| compound | symmetry | method | result |
|---|---|---|---|
| WMnAl | I4mm | DFT (r2SCAN) | orbital-resolved DOS at E_F for W 5d (eV⁻¹ per W atom) 0.42; orbital-resolved DOS at E_F for Mn 3d (eV⁻¹ per Mn atom) 0.60; orbital-resolved DOS at E_F for Al 3p (eV⁻¹ per Al atom) 0.063 |
| La2AgAl | Pmm2 | DFT (r2SCAN) | orbital-resolved DOS at E_F for La 5d (eV⁻¹ per La atom) 0.98; orbital-resolved DOS at E_F for La 4f (eV⁻¹ per La atom) 0.13; orbital-resolved DOS at E_F for Ag 4d (eV⁻¹ per Ag atom) 0.087; orbital-resolved DOS at E_F for Al 3p (eV⁻¹ per Al atom) 0.52 |
| HfNbNi2Si4 | P4mm | DFT (r2SCAN) | orbital-resolved DOS at E_F for Hf 5d (eV⁻¹ per Hf atom) 0.59; orbital-resolved DOS at E_F for Nb 4d (eV⁻¹ per Nb atom) 0.48; orbital-resolved DOS at E_F for Ni 3d (eV⁻¹ per Ni atom) 0.39; orbital-resolved DOS at E_F for Si 3p (eV⁻¹ per Si atom) 0.14 |
| CePt2B | P6_222 | DFT (r2SCAN) | orbital-resolved DOS at E_F for Ce 5d (eV⁻¹ per Ce atom) 0.37; orbital-resolved DOS at E_F for Ce 4f (eV⁻¹ per Ce atom) 0.51; orbital-resolved DOS at E_F for Pt 5d (eV⁻¹ per Pt atom) 0.11; orbital-resolved DOS at E_F for B 2p (eV⁻¹ per B atom) 0.17 |
| La6Ir3O | Cmc2_1 | DFT (r2SCAN) | orbital-resolved DOS at E_F for La 5d (eV⁻¹ per La atom) 0.75; orbital-resolved DOS at E_F for La 4f (eV⁻¹ per La atom) 0.065; orbital-resolved DOS at E_F for Ir 5d (eV⁻¹ per Ir atom) 0.17; orbital-resolved DOS at E_F for O 2p (eV⁻¹ per O atom) 0.041 |
| Sr2Ca2Mg3 | Cmmm | DFT (r2SCAN) | orbital-resolved DOS at E_F for Sr 4d (eV⁻¹ per Sr atom) 0.96; orbital-resolved DOS at E_F for Ca 3d (eV⁻¹ per Ca atom) 0.77 |
| Ca3AuSn3Ge2 | P-62m | DFT (r2SCAN) | orbital-resolved DOS at E_F for Ca 3d (eV⁻¹ per Ca atom) 0.25; orbital-resolved DOS at E_F for Au 5d (eV⁻¹ per Au atom) 0.14; orbital-resolved DOS at E_F for Sn 5s (eV⁻¹ per Sn atom) 0.10; orbital-resolved DOS at E_F for Sn 5p (eV⁻¹ per Sn atom) 0.40; orbital-resolved DOS at E_F for Ge 4s (eV⁻¹ per Ge atom) 0.078; orbital-resolved DOS at E_F for Ge 4p (eV⁻¹ per Ge atom) 0.29 |
| TiMn3Rh4 | P4/mmm | DFT (r2SCAN) | orbital-resolved DOS at E_F for Ti 3d (eV⁻¹ per Ti atom) 0.36; orbital-resolved DOS at E_F for Mn 3d (eV⁻¹ per Mn atom) 0.36; orbital-resolved DOS at E_F for Rh 4d (eV⁻¹ per Rh atom) 0.50 |
| YNi4Ga6 | P-6m2 | DFT (r2SCAN) | orbital-resolved DOS at E_F for Y 4d (eV⁻¹ per Y atom) 0.66; orbital-resolved DOS at E_F for Ni 3d (eV⁻¹ per Ni atom) 0.55; orbital-resolved DOS at E_F for Ga 4s (eV⁻¹ per Ga atom) 0.058; orbital-resolved DOS at E_F for Ga 4p (eV⁻¹ per Ga atom) 0.25 |
| ScHf2Al6 | P6/mmm | DFT (r2SCAN) | orbital-resolved DOS at E_F for Sc 3d (eV⁻¹ per Sc atom) 0.50; orbital-resolved DOS at E_F for Hf 5d (eV⁻¹ per Hf atom) 0.68; orbital-resolved DOS at E_F for Al 3p (eV⁻¹ per Al atom) 0.13 |
| HfNb5C4 | C2/m | DFT (r2SCAN) | orbital-resolved DOS at E_F for Hf 5d (eV⁻¹ per Hf atom) 0.20; orbital-resolved DOS at E_F for Nb 4d (eV⁻¹ per Nb atom) 0.60; orbital-resolved DOS at E_F for C 2p (eV⁻¹ per C atom) 0.082 |
| Nb3Mo3Al2 | R32 | DFT (r2SCAN) | orbital-resolved DOS at E_F for Nb 4d (eV⁻¹ per Nb atom) 1.18; orbital-resolved DOS at E_F for Mo 4d (eV⁻¹ per Mo atom) 0.84; orbital-resolved DOS at E_F for Al 3p (eV⁻¹ per Al atom) 0.37 |
| GdNiZn | P-62m | DFT (r2SCAN) | orbital-resolved DOS at E_F for Gd 5d (eV⁻¹ per Gd atom) 0.92; orbital-resolved DOS at E_F for Gd 4f (eV⁻¹ per Gd atom) 0.052; orbital-resolved DOS at E_F for Ni 3d (eV⁻¹ per Ni atom) 0.43; orbital-resolved DOS at E_F for Zn 3d (eV⁻¹ per Zn atom) 0.010 |
| TiTaMnRu | P4mm | DFT (r2SCAN) | orbital-resolved DOS at E_F for Ti 3d (eV⁻¹ per Ti atom) 0.18; orbital-resolved DOS at E_F for Ta 5d (eV⁻¹ per Ta atom) 0.16; orbital-resolved DOS at E_F for Mn 3d (eV⁻¹ per Mn atom) 0.18; orbital-resolved DOS at E_F for Ru 4d (eV⁻¹ per Ru atom) 0.12 |
| Zr2MnSi2 | P4/mbm | DFT (r2SCAN) | orbital-resolved DOS at E_F for Zr 4d (eV⁻¹ per Zr atom) 0.74; orbital-resolved DOS at E_F for Mn 3d (eV⁻¹ per Mn atom) 0.83; orbital-resolved DOS at E_F for Si 3p (eV⁻¹ per Si atom) 0.089 |
| SrPd2As2 | P4/mmm | DFT (r2SCAN) | orbital-resolved DOS at E_F for Sr 4d (eV⁻¹ per Sr atom) 0.17; orbital-resolved DOS at E_F for Pd 4d (eV⁻¹ per Pd atom) 0.20; orbital-resolved DOS at E_F for As 4s (eV⁻¹ per As atom) 0.052; orbital-resolved DOS at E_F for As 4p (eV⁻¹ per As atom) 0.27 |